r2SCAN ΔSCF on r2SCAN+rVV10 geometries gives a surface Al atom (bonded to F and 2 O, and to Cl of the adsorbate; 1.0 Å below the adsorbate-free surface's top heavy atom) beside intact adsorbed TaCl5 on a-Al2O3 with F coverage of 7.2 nm⁻² (adsorbed at an areal density of 0.90/nm²) (remark: its lab check passed, but had no case like this; one small patch, and a learned potential made the glass; the surface is metastable, as it has a lower form; a bond of the surface opens) a ΔE_B(Al 2p3/2) relative to the substrate line of -0.28 eV, an initial-state term of ΔE_B(Al 2p3/2) relative to the substrate line of -0.52 eV and a ΔBE_final(Al 2p3/2) vs. substrate peak of 0.24 eV.